Q: What does PBEsol give for InGaP2 (space group Pmn21) (-1.5% biaxial strain in the (001) plane)?
A: The computed E_gap is 0.76 eV.
Measurements on unstrained Ga0.5In0.5P (alloy, F-43m) find a band gap of 1.9 eV (298 K, direct, random alloy (disordered Ga/In)).

Q: What does PBE give for hexagonal close-packed rhodium metal (remark: without LO-TO splitting)?
A: The highest Γ-point phonon frequency is 237 cm-1.

Task: estimate the MACE-MPA-0+D3(BJ) (machine-learned potential) result for Sc2YN3 (space group C2/m) (+1.5% biaxial strain in the (001) plane) (remark: without LO-TO splitting).
Answer: highest Γ-point phonon frequency 614 cm-1

Q: What does revTPSS give for TaYTe4 (space group P-6m2) (at 1.5 GPa)?
A: The near-Fermi-level density of states (DOS, window half-width ≈ 0.2 eV) is 0.922 states/eV per atom.